rhombohedral PbSi3C3Sn in R3m, 2D sheet, layer count 1
functional: optB88-vdW
remark: doubtful
E_vac − E_F: 4.69 eV

BN (boron nitride), neutral nitrogen vacancy in a sheet, simulation box of 32 atoms
functional: HSE06@PBE
valence band maximum below the vacuum level: 3.32 eV

Cu (copper), neutral copper vacancy, 27-atom supercell, referenced to the pure elements
functional: GFN1-xTB (tight binding)
energy of formation: 0.18 eV
expt.: Cu (fcc, Fm-3m): vacancy formation energy 1.24 eV (positron annihilation)

orthorhombic AuCu2Sn in Ama2
functional: PW91
remark: doubtful: it includes the strain energy of another functional's geometry
formation energy from the elements: 0.04 eV/atom

Mg3ZnO4 in R-3m, H substituting for O (next to 3 Mg and 3 Zn), 1 in 16
functional: GGA-PBEsol
substitution energy E_sub: 6.16 eV

(001) tetragonal ScInN2 surface in I41/amd, film thickness 4.5 Å
functional: GGA-PBEsol
surface energy: 1.09 J m-2

trigonal GaAl2As3 in P3m1, neutral aluminum vacancy (site 2 of 2), 24-atom supercell, referenced to the pure elements
functional: MACE-MPA-0 (machine-learned potential)
energy of formation: 3.36 eV

(001) monoclinic Ru3Ga4 surface in C2/m, film thickness 4.8 Å
functional: GGA-PBE
N(E) within ~0.2 eV of E_F: 1.194 states/eV per atom

(110) zincblende tantalum(IV) carbide surface, film thickness 5.1 Å
functional: r2SCAN+SOC
N(E) within ~0.2 eV of E_F: 0.302 states/eV per atom

zincblende carborundum
functional: LDA
computed direct band gap: 4.536 eV
expt.: smallest direct gap 6.0 eV (cubic, 300 K)

(010) orthorhombic In3PAsSb surface in Imm2, film thickness 4.4 Å
functional: PBEsol+D3(BJ)
remark: doubtful: it includes the strain energy of another functional's geometry
surface energy: 0.69 J m-2

monoclinic K2NaInP2 in C2/c, magnesium-on-indium substitution, 1 of 4 replaced
functional: PBEsol+D3
remark: doubtful: it includes the strain energy of another functional's geometry
substitution energy E_sub: 0.09 eV